DFT results

formula & case & functional & maximum Cl–Si–N valence angle [deg] \\
\hline
gaseous SiCl3(NH2)⁻ & doublet, anion of: aminotrichlorosilane & ωB97X-D3(BJ) & 110 \\